Calculated properties

According to DFT-r2SCAN, CaLa2Zn in P4mm has a computed Eg of 0.0 eV.